Computed values

Within PBEsol, F segregant at the Ti-terminated Mo(110)/TiN(111) coincidence interface (one solute per 0.98 nm² of interface, lattice-matched at 14:13 surface cells with a 0.8° twist, mismatch strain of 0.2% and -2.7% taken up by TiN) (remark: not checked against measurements; an idealized interface, with no sites tried inside the TiN) is found to have a segregation energy at the most stable site, relative to a substitutional site in bulk Mo (negative = favorable segregation) of -2.82 eV.

Within LDA, polar orthorhombic (Pca21) Hf0.5Zr0.5O2 with La on 6.25% of the cation sites and compensating vacancies on 1.56% of the O sites ((111) film at +1% biaxial strain, one quasi-random Hf15Zr15La2O63 cell, single domain, axis 1 the long one and 3 along the polarization as counted from fluorite) (remark: not checked against measurements) is found to have an e33 of -1.48 C/m², an e31 of -1.40 C/m², an e32 of -1.62 C/m², an e15 of -0.20 C/m² and an e24 of 0.71 C/m².

the reaction NiBr(g) + e⁻ → Ni⁺(g) + Br⁻(g) + e⁻ was studied in B2GP-PLYP-D3(BJ)//ωB97X-D3(BJ) (remark: not checked against measurements), where its reaction threshold energy from thermochemistry at 0 K equals 7.79 eV.

Within r2SCAN, an O atom (bonded to 1 In and 2 Ga at 1.81 to 2.16 Å) in amorphous oxide of In and Ga in the atomic ratio 1:1 (defect-free, melt-quenched sample 3) (remark: such values missed their lab check; a learned potential made the glass) is found to have a NQCC C_Q for ¹⁷O of 4.20 MHz and an electric-field-gradient (EFG) asymmetry η of 0.88.

gaseous InFCl2⁻ (doublet, anion of: dichlorofluoroindium) was studied in ωB97X-D3(BJ), where its ω_harm (mode 1 of 6, numbered by increasing wavenumber) equals 81 1/cm, its ω_harm (mode 2 of 6, numbered by increasing wavenumber) equals 115 1/cm, its ω_harm (mode 3 of 6, numbered by increasing wavenumber) equals 127 1/cm, its ω_harm (mode 4 of 6, numbered by increasing wavenumber) equals 291 1/cm, its ω_harm (mode 5 of 6, numbered by increasing wavenumber) equals 293 1/cm and its ω_harm (mode 6 of 6, numbered by increasing wavenumber) equals 495 1/cm.

Within r2SCAN, an O atom (bonded to 1 In, 1 Ga and 1 Zn; 3.52 Å from the defect) at interstitial H (charge +1; as a hydroxyl; nearest metals In at 2.7 Å, Ga at 2.9 Å, In at 2.9 Å, Ga at 3.2 Å and Ga at 3.3 Å) in a-InGaZnO (In:Ga:Zn = 1:2:1) (remark: not checked against measurements; a learned potential made the glass; includes a lasting rearrangement of the glass; without the cell's charged background, about 0.2 eV higher per unit of positive charge; with the core hole its sign may differ) is found to have a ΔE_B(O 1s, initial state) with respect to the pristine-film O average of -0.06 eV and a defect-induced initial-state shift in the O 1s binding energy of the same atom of -0.06 eV.

The reaction butanal → butanal* (bound by its C and its O) on a-Al2O3 (7.2 OH/nm²) (10 Pa gas pressure, 1.11 nm² cell) was studied in transition-state theory on ωB97M-V//r2SCAN+rVV10 (remark: r2SCAN+rVV10 missed its lab check on sticking probabilities; includes a surface proton's move; one patch of a glass that a learned potential made; the slab has a lower form; with estimated vibrations), where its log10 of the rate constant from the adsorbed state in s⁻¹ at 250 °C equals 5.9.

the aqueous reaction of the F⁻ ion with B(OH)2-OSi(OH)3 (a cluster representing borosilicate glass) that breaks the B-O bond (associative alternative to the lowest reaction path identified, at 1 M etchant with 3 more explicit waters) was studied in DLPNO-CCSD(T)/CBS//B3LYP-D4 plus ωB97M-V/SMD solvation (remark: this method missed its lab check), where its ΔG‡(25 °C, largest rise from reactants or any earlier minimum) equals 80.0 kJ/mol.

An O atom (in C7H11HfO2; bonded to H and Hf; accepting an H bond from O, donating an H bond to O) of the adsorbed product of the step O-Hf(MeCp)2(OMe)* + H2O → O-Hf(MeCp)(OH)(OMe)* + MeCpH (earlier: Hf(MeCp)2Me(OMe) binds at O-H and loses Me as CH4) on (101) face of alpha-cristobalite SiO2 carrying 4.9 hydroxyls per square nanometre as single silanols (adsorbed at a surface density of 0.61 × 10¹⁴ per cm²) was studied in HSE06 ΔSCF on r2SCAN+rVV10 geometries (remark: its lab check passed, but had no case like this; the product may have lower forms), where its O 1s XPS binding energy referred to the vacuum level of the surface before adsorption and calibrated to a single measured peak equals 537.25 eV and its XPS chemical shift of O 1s from the substrate component equals -0.70 eV.

Within LDA, antipolar orthorhombic (Pbca) ZrO2 with Sc on 3.12% of the cation sites and F on 1.56% of the anion sites (stress-free, one quasi-random Zr31ScO63F cell) (remark: not checked against measurements) is found to have a short lattice constant of the pseudocubic cell of 4.985 Å, a length of the middle pseudocubic axis of 5.032 Å and a longest pseudocubic axis of 5.208 Å.

Within PBEsol + Kubo-Greenwood, randomly distributed H_N substitutional defects in NTa2 (No. 164) (N-site fraction 9%, overall site fraction 3.0/100, no phonons, direction-averaged) (remark: not checked against measurements) is found to have a residual (zero-temperature) resistivity of 38.6 micro-ohm cm and a ρ_res/c (c = defect concentration) of 13 μΩ cm per % of sites.

F⁻-mediated splitting of Ge(OH)F2-OGe(OH)3 (GeO2 model cluster) at its Ge–O bond under aqueous conditions (3 extra explicit H2O, [etchant] = 1 M, associative pathway) was studied in ωB97M-V/SMD//B3LYP-D4 (remark: this method missed its lab check), where its electronic part (gas phase) of the Gibbs activation barrier at 25 °C equals 55.0 kJ/mol, its ΔΔG‡_solv (continuum model, 25 °C) equals -17.1 kJ/mol, its ΔZPE‡ at 25 °C equals -12.1 kJ/mol, its thermal contribution to the activation enthalpy (excluding zero-point energy) at 25 °C equals -3.0 kJ/mol and its ΔG‡ − ΔH‡ at 25 °C (entropic term, −TΔS‡) equals 4.6 kJ/mol.

Within PBEsol + non-self-consistent spin-orbit coupling on rescaled r2SCAN geometries, a freestanding 1.78 nm (111) film of Ir (No. 225) (thickness 8 ML, temperature 300 K, current direction [1-21]) (remark: not checked against measurements) is found to have a ballistic-limit G/W (chemical potential shift Δμ = -0.2 eV) of 38.2 G₀/nm, a ballistic-limit G/W (chemical potential shift Δμ = -0.1 eV) of 38.0 G₀/nm, a ballistic-limit G/W (chemical potential shift Δμ = +0.1 eV) of 34.6 G₀/nm and a ballistic-limit G/W (chemical potential shift Δμ = +0.2 eV) of 34.6 G₀/nm.

Within r2SCAN+rVV10, the reaction SiH3Cl(g) → SiH2Cl* + H* (dissociative adsorption) at two bonded surface atoms (bare Ge and bare Ge) on H-terminated Ge(110) except at the reaction site (A = 1.36 nm² per surface cell) (remark: this method missed its lab check on barriers) is found to have a barrier height referenced to the adsorbed state of 0.57 eV, an E_TS − E(separated reactants) of 0.21 eV, a reverse activation barrier E_a(rev) of 1.90 eV and an E_a,overall (largest energy increase from any state to a later one) of 0.57 eV.

Within r2SCAN-D4//ωB97X-D3(BJ), the gas-phase dissociative ionization e⁻ + In(vinyl) → In⁺ + C2H3 + 2 e⁻ (remark: not checked against measurements) is found to have a reaction threshold energy from thermochemistry at 0 K of 8.29 eV.

An O atom (bonded to 4 Hf at 2.16 to 2.30 Å; 4.6 Å into the monoclinic HfO2(001) from the electrode's outer plane) in a stack of TaN–monoclinic HfO2–TaN junction with all three layers (001)-oriented was studied in r2SCAN ΔSCF (remark: atoms' shifts narrowly missed their lab check; one small model of the interface; the stack has a lower, rebuilt form; the oxide's binding energies are probably too high), where its BE(O 1s) from the Fermi level after calibration against a single measured line equals 531.61 eV.

gaseous ZrCl2Br2 (name: dibromodichlorozirconium) was studied in binary-encounter-Bethe (BEB) theory on Hartree-Fock orbitals with an ωB97M-V threshold (remark: not checked against measurements; Hartree-Fock's electronic state may differ from DFT's), where its maximum total ionisation cross section by electron impact equals 16.7 Å² and its electron impact energy at maximum σ_ion equals 68 eV.

Within r2SCAN on r2SCAN+rVV10 geometries, the reaction B-N + NH3 → B-NH2 + H-N of one molecule with one B-N bond in amorphous sp² network of BN (one typical bond, r = 1.46 Å, θ(B–N–B) = 106°/128° to it, nearest neighbors of attacked B: 3 N, of leaving N: 3 B) (remark: the same calculation in r2SCAN+rVV10 missed its lab check on reaction energies; the glass is a bond-switching model; other bonds change too) is found to have a ΔE_rxn (vs. free molecule + empty glass, negative = favourable) of 0.48 eV.

an O vacancy in an O-enriched stack of amorphous SiO2 between Mo(110) electrodes, 1.8 extra O per nm² (in the a-SiO2 dielectric, 3.6 Å from the terminating plane of the electrode at interface 1, first shell of 2 Si, density per area 8.9×10¹³ cm⁻²) was studied in LAK (remark: one site in one model; includes a wider rearrangement of the stack; only its sign was checked against measurements), where its electron barrier shift (positive for an increase in effective work function) equals -0.07 eV.

Within transition-state theory on HSE06-D3(BJ)//r2SCAN+rVV10, the reaction Ge2H6(g) → Ge2H5* + H* (dissociative adsorption) at the two atoms of one dimer (bare Ge and bare Ge) on otherwise H-saturated Si(001)(2×1) (A = 2.36 nm² per surface cell) (remark: r2SCAN+rVV10 missed its lab check on barriers) is found to have a common logarithm of the barrier-crossing frequency per free site, in s⁻¹, from the gas at 1 Torr and 400 °C of 2.1, a common logarithm of the barrier-crossing frequency per free site, in s⁻¹, from the gas at 1 Torr and 600 °C of 2.0, a common logarithm of the barrier-crossing frequency per free site, in s⁻¹, from the gas at 1 Torr and 800 °C of 2.0, a common logarithm of the barrier-crossing frequency per free site, in s⁻¹, from the gas at 1 Torr and 1000 °C of 2.1, a log10 k (s⁻¹) for barrier crossing from the adsorbed state, 400 °C of 8.2 and a log10 k (s⁻¹) for barrier crossing from the adsorbed state, 600 °C of 9.1.

the surface reaction HfHCl_ads → HfCl_ads + H_ads on HfN(100), Hf/N termination was studied in harmonic transition-state theory on RPBE//rev-vdW-DF2 (remark: the program warned about an electronic state), where its log10(k_rev/s⁻¹) at 300 °C, per site at unit coverages equals 8.8.

Interstitial Fe in 4H-SiC (P63mc) (4H polytype, charge +2, no free-carrier scattering, 1e20 defects/cm³, averaged over directions) was studied in PBEsol (partly with r2SCAN force constants) + T-matrix and Boltzmann transport (remark: the same calculation in r2SCAN missed its lab check on dopants that give free carriers; the defect's scattering is probably a little low), where its phonon thermal conductivity degradation (T = 300 K) equals 51 % and its defect-induced thermal resistivity at 300 K equals 2.5 m K/kW.

the reaction TiBr* → Ti* + Br* on Si-terminated TiSi(210) (axes b < c < a) was studied in rev-vdW-DF2 (remark: this method puts whole depositions too far uphill), where its reaction energy with each species adsorbed separately equals 1.04 eV.

Within PBEsol, a Sb dopant on a Si site in Si2Ti (No. 70) (lattice parameters ordered a < b < c) (remark: not checked against measurements) is found to have a formation energy above that of the most favorable Sb site, at the Ti-rich extreme where the formation energy of a native defect falls to zero of 0.00 eV, a formation energy above that of the most favorable Sb site, at the Si-rich extreme where the formation energy of a native defect falls to zero of 0.18 eV and a formation energy above that of the most favorable Sb site, for chemical potentials at the middle of their allowed range of 0.00 eV.